Calculated properties

We ran LAK on r2SCAN geometries on a Ga atom (bonded to 4 O; 3.12 Å from the defect) at an O vacancy with one H 4.1 Å away (charge +1; as H on metal; the missing O was bonded to 3 Ga; the metals nearest to the vacant site are Ga at 2.2 Å, Ga at 2.6 Å, Ga at 2.9 Å, Ga at 3.1 Å and Ga at 3.1 Å) in a-InGaO (In:Ga = 1:5) (remark: such values missed their lab check; a learned potential made the glass) and found that its ⁷¹Ga QCC (C_Q) is -16.8 MHz.